{"formula": "chalcopyrite AgGaS2", "case": "vanadium substituting for Ag, substituted fraction x = 1/8", "xc": "r2SCAN meta-GGA", "cell spin magnetic moment [Bohr magnetons]": 3.925, "largest atomic spin magnetic moment [Bohr magnetons]": 2.873}
{"formula": "Mn3Cr3Fe5Si5", "sg": "R3m, no. 160", "xc": "PBEsol+DMFT", "largest screened d-shell local moment in the paramagnetic phase [Bohr magnetons]": 2.278, "largest equal-time local magnetic moment of any d shell [Bohr magnetons]": 2.742}